RbLiCd3O4 (Cm) was studied in HSE (remark: without LO-TO splitting), where its maximum zone-center phonon frequency (no LO-TO splitting) equals 524 cm-1.
Within GGA-PBEsol, LuScSe2 (P4/mmm) is found to have a N(E) within ~0.2 eV of EF of 0.531 states/eV per atom, a mean Fermi velocity ⟨vF⟩ of 6.993 10⁵ m/s, a shear modulus (VRH average) of 38.00 GPa, an isotropic Young's modulus in the Voigt–Reuss–Hill (VRH) scheme of 100.2 GPa, a C11 of 143.1 GPa and a C12 of 110.7 GPa.
Within r²SCAN, WRuRhPt (Pmmm) (same cell size and shape as NbRuRhPt) is found to have a calculated Eg of 0.0 eV.
YScAlN3 (P3m1) (under uniaxial strain of +1.6% in the [1-100] direction) was studied in N12, where its total energy per atom referenced to zero strain equals 2.236 meV per atom and its stress along the uniaxial loading direction (positive for tension) equals 4.173 GPa.
Within MS2, ZrAl2Si (I4/mmm) is found to have a calculated Eg of 0.0 eV.
ordered In0.25Al0.75P0.75Sb0.25 (Pmm2) (-3% biaxial strain parallel to (001)) was studied in DFT-LDA, where its total energy per atom referenced to zero strain equals 14.76 meV per atom and its mean in-plane stress (negative in compression) equals -3.534 GPa.
Within optB88-vdW, 4H hexagonal Ag (+2% biaxial strain parallel to (0001)) is found to have a N(E) within ~0.2 eV of EF of 0.274 states/eV per atom, a mean Fermi velocity ⟨vF⟩ of 13.88 10⁵ m/s and a mean in-plane stress (negative in compression) of 3.503 GPa.
SnPb3SSe3 (R3m) was studied in MS0, where its formation enthalpy equals -0.5 eV/atom.